Calculated properties

compound & case & theory & remark & shortest distance from the molecule's O to the surface's Al [Å] & precursor Ru height above the top non-hydrogen atom of the undisturbed layer [Å] & Q$_{Bader}$(adsorbate) [e] \\
\hline
amorphous Al$_2$O$_3$ with 7.2 OH/nm² & tricarbonyl(trimethylenemethane)ruthenium adsorbed on a full inhibitor layer of bis(dimethylamino)dimethylsilane (bound by SiMe2(NMe2)2 + H* → SiC4H12N* + C2H7N; 1.8 per nm²), less one molecule per cell,, slab cell with a surface area of 1.11 nm² & r²SCAN+rVV10 & one patch of a glass that a learned potential made; the slab has a lower form & 2.43 & -0.4 & 0.01 \\